First-principles data

Formula, Functional, Bulk modulus [GPa]
α-BiNbO4, r2SCAN, 88